Computed values

formula  space group  theory  result
CrSeBr  No. 59  r²SCAN+rVV10 fit to orders  magnon band width W_mag (fit to spin configurations) 80 meV; Curie–Weiss temperature ΘCW from exchange parameters fitted to magnetic orderings 336 K; mean-field magnetic ordering temperature from energy mapping 336 K
GdBrCl  R3m  r²SCAN+rVV10 fit to orders  magnon band width W_mag (fit to spin configurations) 75 meV; Curie–Weiss temperature ΘCW from exchange parameters fitted to magnetic orderings 734 K; mean-field estimate of the Curie point from Jij fitted to spin-configuration energies 734 K; Dsw (energy-mapping method) 30 meV Å²